{"compound": "FePtPdNi", "space_group": "#47", "system": "-3.6% (001) biaxial strain", "method": "DFT-PBE", "maximum distance from Pd to its first-shell neighbors [Å]": 2.734, "lattice strain perpendicular to the (001) planes [%]": 3.985}
{"compound": "PdCu5", "space_group": "#12", "system": "+0.8% (010) biaxial strain", "method": "DFT-PBE", "maximum distance from Pd to its first-shell neighbors [Å]": 2.666, "lattice strain perpendicular to the (010) planes [%]": -0.749}
{"compound": "Mg4PdZn", "space_group": "C2/m", "system": "-0.5% uniaxial strain along [010]", "method": "DFT-PBE", "maximum distance from Pd to its first-shell neighbors [Å]": 2.766}
{"compound": "Pd2InAl3", "space_group": "Fmm2", "system": "-1% biaxial strain in the (100) plane", "method": "DFT-PBEsol", "maximum distance from Pd to its first-shell neighbors [Å]": 2.752, "lattice strain perpendicular to the (100) planes [%]": 1.248}
{"compound": "MnFePd3Ni3", "space_group": "Pmmm", "system": "at 4.5 GPa", "method": "DFT-PBEsol", "maximum distance from Pd to its first-shell neighbors [Å]": 2.674, "(V − V0)/V0 [%]": -2.131}
{"compound": "PdRuCo8", "space_group": "#10", "system": "-2% (010) biaxial strain", "method": "DFT-PBEsol", "maximum distance from Pd to its first-shell neighbors [Å]": 2.568, "lattice strain perpendicular to the (010) planes [%]": 1.485}
{"compound": "PtPdGeSi", "space_group": "#6", "system": "+2% (010) biaxial strain", "method": "DFT-PBEsol", "maximum distance from Pd to its first-shell neighbors [Å]": 3.111, "lattice strain perpendicular to the (010) planes [%]": -2.896}
{"compound": "PdNi2", "space_group": "#71", "system": "+0.75% strain applied along the [001] axis", "method": "DFT-PBE", "maximum distance from Pd to its first-shell neighbors [Å]": 2.652}
{"compound": "Ag2PdO2", "space_group": "#71", "system": "+3.6% (001) biaxial strain", "method": "DFT-PBE", "maximum distance from Pd to its first-shell neighbors [Å]": 2.075, "lattice strain perpendicular to the (001) planes [%]": -4.337}
{"compound": "PtPd2NiSi4", "space_group": "Pm", "system": "+1% uniaxial strain along [100]", "method": "DFT-PBEsol", "maximum distance from Pd to its first-shell neighbors [Å]": 2.864, "average Poisson strain [%]": -0.327}
{"compound": "PtPdSi2", "space_group": "#26", "system": "+2.4% (010) biaxial strain", "method": "DFT-PBE", "maximum distance from Pd to its first-shell neighbors [Å]": 2.947, "lattice strain perpendicular to the (010) planes [%]": -2.304}
{"compound": "Fe2PtPd3Ni2", "space_group": "#38", "system": "+3.6% strain applied along the [010] axis", "method": "DFT-PBEsol", "maximum distance from Pd to its first-shell neighbors [Å]": 2.807, "average Poisson strain [%]": -1.279}
{"compound": "Pt3Pd3GeSi2", "space_group": "#38", "system": "-1.2% (001) biaxial strain", "method": "DFT-PBEsol", "maximum distance from Pd to its first-shell neighbors [Å]": 2.839, "lattice strain perpendicular to the (001) planes [%]": 2.214}
{"compound": "PdNi3Si4", "space_group": "#6", "system": "+1.5% (001) biaxial strain", "method": "DFT-PBEsol", "maximum distance from Pd to its first-shell neighbors [Å]": 2.770, "lattice strain perpendicular to the (001) planes [%]": -1.431}
{"compound": "Cu4PdNiSn2", "space_group": "#25", "system": "-2% (001) biaxial strain", "method": "DFT-PBEsol", "maximum distance from Pd to its first-shell neighbors [Å]": 2.926, "lattice strain perpendicular to the (001) planes [%]": 2.542}
{"compound": "Co2Pt3PdNi2", "space_group": "#25", "system": "-1% (100) biaxial strain", "method": "DFT-PBE", "maximum distance from Pd to its first-shell neighbors [Å]": 2.744, "lattice strain perpendicular to the (100) planes [%]": 1.192}